Task: estimate the DFT-PBEsol result for LaBiAl2O6 (space group P4/nbm) (remark: doubtful: it includes the strain energy of another functional's geometry).
Answer: ΔE relative to the I-42m configuration 3.933 meV per atom